Calculated properties

ilmenite-type LiNbO3 in R-3, neutral O vacancy, 40-atom cell by DFT-PBEsol → mean outward shift of the defect site's first shell of neighbours 0.116 Å, largest shift of a host atom 0.274 Å
TaWSi4 in C2/m, (100) surface, 8.0 Å film by DFT-PBE → mean distance to the nearest neighbour 2.580 Å, distance between the film's outermost nuclei 6.446 Å, shortest distance between two atoms 2.556 Å
Cs2GeF6 in Fm-3m, (110) surface, 9.7 Å film by DFT-PBE → surface energy 0.1 J/m²
trigonal SrAl₂Si₂ in P3̄m1 by DFT-PBEsol → volume 22 Å³ per atom
BiSbTeSe₂, freestanding sheet by WC (remark: doubtful) → ionization potential 5.4 eV
Si2GeSn in Pmm2, under +2% of biaxial strain in the (001) plane ({001} on the underlying tetragonal axes) by DFT (LDA) → lattice constant a 4.104 Å, lattice constant b 4.130 Å, lattice constant c 5.647 Å
orthorhombic AgNO₂ in Imm2, freestanding sheet, 2 layers by rVV10 → cleavage energy 0.5 J/m²
trigonal SnGeSi in P3m1, germanium-site aluminum (next to 3 Ge and 1 Si), 1 in 12 by B3LYP (remark: doubtful) → net spin moment of the cell 0.000 μB, largest spin moment on one atom 0.000 μB
hexagonal WMoSe₂Te₂ in P6̄m2, neutral tellurium on the selenium site, 24-atom cell by DFT-PBEsol → calculated widest gap near the Fermi level 0.572 eV, calculated gap between filled and empty levels 0.572 eV
tetragonal HfC in I4/mmm, neutral carbon vacancy, under +1% of biaxial strain in the (001) plane, 32-atom cell, Hf-rich by optB86b-vdW (remark: doubtful: it includes the strain energy of another functional's geometry) → defect formation energy -0.5 eV
rock-salt SnP in Fm3̄m by DFT-PBE → density of states within about 0.2 eV of the Fermi level 0.330 states/eV per atom, mean Fermi velocity 13.53 10⁵ m/s
TaN, (112̄0) surface slab, about 7 Å thick, with W for the outermost Ta by DFT-PBEsol → density of states within about 0.2 eV of the Fermi level 0.512 states/eV per atom